Computed values

## Au (110)–single-layer MoSe$_2$ interface
r2SCAN+rVV10 with HSE06 band edges results
remark: this method failed a lab check: a barrier's change between two contacts, against spectra
n-SBH: 0.57 eV
p-SBH: 1.235 eV